rhombohedral LaAlO3 (space group R-3c)
functional: DFT (PBEsol)
heat of formation: -3.45 eV atom⁻¹
experiment: formation enthalpy = -3588 kJ/mol for La2Al2O6 (298 K)

Mg4AlSb (space group R-3m)
functional: DFT (PBEsol)
heat of formation: -0.09 eV atom⁻¹

SnGeSi2O8 (space group P1)
functional: WC
remark: doubtful: it includes the strain energy of another functional's geometry
heat of formation: -2.12 eV atom⁻¹

SrHfBiSb5 (space group P4/mmm)
functional: DFT (PBEsol)
heat of formation: -0.23 eV atom⁻¹

In2NAs (space group P3m1)
functional: DFT (PBEsol)
heat of formation: 0.12 eV atom⁻¹

Ga2TeSe (space group Cm)
functional: PBE+D3
remark: doubtful: it includes the strain energy of another functional's geometry
heat of formation: -0.41 eV atom⁻¹

In2Te5 (space group Cmc2_1)
functional: DFT-LDA
heat of formation: -0.19 eV atom⁻¹
experiment: In2Te5 (phase not stated): formation enthalpy = -45.8 kcal/mol (298 K)

In2AlGaO6 (space group Pm)
functional: PBE+D3(BJ)
remark: doubtful: it includes the strain energy of another functional's geometry
heat of formation: -2.01 eV atom⁻¹

Ga2AsSb (space group P3m1)
functional: DFT (PBEsol)
heat of formation: -0.18 eV atom⁻¹

phenacite-type Ge3N4
functional: DFT (PBEsol)
heat of formation: -0.19 eV atom⁻¹
experiment: Ge3N4 (phase not stated): formation enthalpy = -68.2 kJ/mol (298 K)

SrAgCoAs2 (space group P4/nmm)
functional: DFT (PBE)
heat of formation: -0.55 eV atom⁻¹

In2AlGaSn8P4 (space group P-6m2)
functional: LAK
remark: doubtful: it includes the strain energy of another functional's geometry
heat of formation: 0.27 eV atom⁻¹

HfZrSi2O8 (space group I-4m2)
functional: r2SCAN meta-GGA
remark: doubtful: it includes the strain energy of another functional's geometry
heat of formation: -3.49 eV atom⁻¹

PtNiSi2 (space group Pmn2_1)
functional: DFT (PBE)
remark: doubtful: it includes the strain energy of another functional's geometry
heat of formation: -0.53 eV atom⁻¹

Ta3NbSi4C8 (space group P3m1)
functional: r2SCAN meta-GGA
heat of formation: -0.11 eV atom⁻¹

baddeleyite (ZrO2)
functional: RPBE
remark: doubtful: it includes the strain energy of another functional's geometry
heat of formation: -3.30 eV atom⁻¹
experiment: formation enthalpy = -263.04 kcal/mol, or -3.8022 eV/atom (α, monoclinic, single crystal, 298.15 K)

CaCN2 (space group R-3m)
functional: MACE-MPA-0 (machine-learned potential)
heat of formation: -0.99 eV atom⁻¹
experiment: formation enthalpy = -83.8 kcal/mol (298 K)

MoReS2Se2 (space group Cm), 2D slab, 1 monolayer
functional: PBE+D3(BJ)
heat of formation: -0.46 eV atom⁻¹

Ge5Si7 (space group Cm)
functional: SCAN
remark: doubtful: it includes the strain energy of another functional's geometry
heat of formation: 0.02 eV atom⁻¹

NaBiSe2 (space group Fd-3m)
functional: MACE-MPA-0 (machine-learned potential)
heat of formation: -0.75 eV atom⁻¹

Ni2InSb (space group Pmn2_1)
functional: vdW-DF
remark: doubtful: it relaxed to a cell whose proportions differ from the given one's by over 8%
heat of formation: 0.00 eV atom⁻¹

InGa2Sb3 (space group I-4m2)
functional: DFT-LDA
heat of formation: -0.09 eV atom⁻¹

Ba2SrHf2TiO9 (space group Cmmm)
functional: LAK
remark: doubtful: it includes the strain energy of another functional's geometry
heat of formation: -3.65 eV atom⁻¹

Li2ScInO4 (space group I-4m2)
functional: DFT (PBEsol)
heat of formation: -2.40 eV atom⁻¹